Computed values

Formula	Space group	System	measured	Method	Result
strontium hafnium oxide	Pnma, no. 62	-	formation enthalpy = -426.26 kcal/mol, or -3.6969 eV/atom (298 K)	HSE06 hybrid DFT	ΔEf -3.46 eV/atom
YMnGa	Pnma, no. 62	-	-	r2SCAN meta-GGA	net magnetic moment μ 0.00 μ_B/atom
CoNi2Si6(132)	Immm, no. 71	NSP calculation	-	r2SCAN meta-GGA	surface energy 1.59 J/m^2
tetragonal rutile tin(IV) oxide	-	-	-	PBEsol, with HSE06's band energies	acoustic-phonon resistivity share ρac/ρ for electrons (nearest 5%) 0.00 %; electron momentum scattering time 52 fs; mobility of electrons along the most favourable axis, calculated with full matrix elements 490 cm²/Vs; magnitude of the Seebeck coefficient at an electron concentration of 10¹⁸ cm⁻³ in that model 260 μV/K; DOS effective mass m*d of electrons with HSE06 band energies 0.23 mₑ; in-plane (basal) mobility of electrons in a uniaxial crystal 340 cm²/Vs